DFT results

Within r2SCAN, an O vacancy near the interface of SiO2 on Si3N4 (model 2) (a-SiO₂ side, 2.2 Å from interface 1, site with 2 Si nearest neighbors) (remark: one site in one model; one charge is only metastable; the same calculation in HSE06 missed its lab check) is found to have an ε(+2/+1) − E_VBM, a-Si₃N₄ of -0.32 eV, an ε(+2/0) − E_VBM, a-Si₃N₄ of -0.48 eV and an ε(+1/0) − E_VBM, a-Si₃N₄ of -0.64 eV.